compound; symmetry; functional; result
CaCu5-type YCu5; P6/mmm; r2SCAN; "average vibrational frequency of the yttrium atoms 124 cm⁻¹; average vibrational frequency of the copper atoms 162 cm⁻¹"
CuZn2GaSe4; R3m; r2SCAN; "average vibrational frequency of the copper atoms 123 cm⁻¹; average vibrational frequency of the zinc atoms 142 cm⁻¹; average vibrational frequency of the gallium atoms 149 cm⁻¹; average vibrational frequency of the selenium atoms 146 cm⁻¹"
MoCr2Si6; C222; r2SCAN; "average vibrational frequency of the molybdenum atoms 251 cm⁻¹; average vibrational frequency of the chromium atoms 289 cm⁻¹; average vibrational frequency of the silicon atoms 335 cm⁻¹"
AgCrTeF2; P4/mmm; r2SCAN; "average vibrational frequency of the silver atoms 94 cm⁻¹; average vibrational frequency of the chromium atoms 246 cm⁻¹; average vibrational frequency of the tellurium atoms 100 cm⁻¹; average vibrational frequency of the fluorine atoms 263 cm⁻¹"
Ruddlesden-Popper SrLa2Al2O7; -; r2SCAN; "average vibrational frequency of the strontium atoms 144 cm⁻¹; average vibrational frequency of the lanthanum atoms 149 cm⁻¹; average vibrational frequency of the aluminum atoms 418 cm⁻¹; average vibrational frequency of the oxygen atoms 412 cm⁻¹"
C12H22N2O2S2; P-1; r2SCAN+rVV10; "average vibrational frequency of the carbon atoms 814 cm⁻¹; average vibrational frequency of the hydrogen atoms 1677 cm⁻¹; average vibrational frequency of the oxygen atoms 480 cm⁻¹; average vibrational frequency of the nitrogen atoms 793 cm⁻¹; average vibrational frequency of the sulfur atoms 270 cm⁻¹"
HgFe(SCN)4; I-4; r2SCAN; "average vibrational frequency of the mercury atoms 54 cm⁻¹; average vibrational frequency of the iron atoms 205 cm⁻¹; average vibrational frequency of the carbon atoms 744 cm⁻¹; average vibrational frequency of the nitrogen atoms 556 cm⁻¹; average vibrational frequency of the sulfur atoms 240 cm⁻¹"
La5Sn3Br; P63/mcm; r2SCAN; "average vibrational frequency of the lanthanum atoms 85 cm⁻¹; average vibrational frequency of the tin atoms 94 cm⁻¹; average vibrational frequency of the bromine atoms 120 cm⁻¹"
MgMnF4; P21/c; r2SCAN+U; "average vibrational frequency of the magnesium atoms 340 cm⁻¹; average vibrational frequency of the manganese atoms 203 cm⁻¹; average vibrational frequency of the fluorine atoms 287 cm⁻¹"
ZnSe2O5; Pbcn; r2SCAN; "average vibrational frequency of the zinc atoms 160 cm⁻¹; average vibrational frequency of the selenium atoms 249 cm⁻¹; average vibrational frequency of the oxygen atoms 417 cm⁻¹"
Ba2Si5N8; Pmn21; r2SCAN; "average vibrational frequency of the barium atoms 113 cm⁻¹; average vibrational frequency of the silicon atoms 528 cm⁻¹; average vibrational frequency of the nitrogen atoms 611 cm⁻¹"
RbUO3Cl; P21/m; r2SCAN; "average vibrational frequency of the rubidium atoms 73 cm⁻¹; average vibrational frequency of the uranium atoms 146 cm⁻¹; average vibrational frequency of the oxygen atoms 397 cm⁻¹; average vibrational frequency of the chlorine atoms 138 cm⁻¹"
Pr3WO6(BO3); P63; r2SCAN; "average vibrational frequency of the praseodymium atoms 143 cm⁻¹; average vibrational frequency of the tungsten atoms 197 cm⁻¹; average vibrational frequency of the boron atoms 906 cm⁻¹; average vibrational frequency of the oxygen atoms 450 cm⁻¹"
CuSb3(PO4)6; R3; r2SCAN; "average vibrational frequency of the copper atoms 256 cm⁻¹; average vibrational frequency of the antimony atoms 247 cm⁻¹; average vibrational frequency of the phosphorus atoms 644 cm⁻¹; average vibrational frequency of the oxygen atoms 521 cm⁻¹"
Mg6SeS5; C2/m; r2SCAN; "average vibrational frequency of the magnesium atoms 219 cm⁻¹; average vibrational frequency of the selenium atoms 147 cm⁻¹; average vibrational frequency of the sulfur atoms 227 cm⁻¹"
HoPdZn; P-62m; r2SCAN; "average vibrational frequency of the holmium atoms 91 cm⁻¹; average vibrational frequency of the palladium atoms 109 cm⁻¹; average vibrational frequency of the zinc atoms 128 cm⁻¹"